Calculated properties

GGA-PBEsol gives Sn2SeTe in Pmm2 a heat of formation of -0.34 eV atom⁻¹.
r2SCAN+rVV10 predicts that Ga3AlSbP3 in Pm has a heat of formation of -0.43 eV atom⁻¹.
GGA-PBEsol predicts that Y3Pd2Cu in P4/mmm has a heat of formation of -0.65 eV atom⁻¹.
HSE06 predicts that Ca2PtBi3 in R32 has a heat of formation of -0.51 eV atom⁻¹.
HSE06 gives Sc3CuGaAl2Ge2 in Amm2 (remark: doubtful: it includes the strain energy of another functional's geometry) a heat of formation of -0.68 eV atom⁻¹.
GGA-PBEsol gives NaTl2NbSe4 in I-42m a heat of formation of -0.65 eV atom⁻¹.
r²SCAN gives Au2Cu3 in I4/mmm a heat of formation of -0.03 eV atom⁻¹.
MS-B86bl predicts that LuScO2 in R-3m has a heat of formation of -2.81 eV atom⁻¹.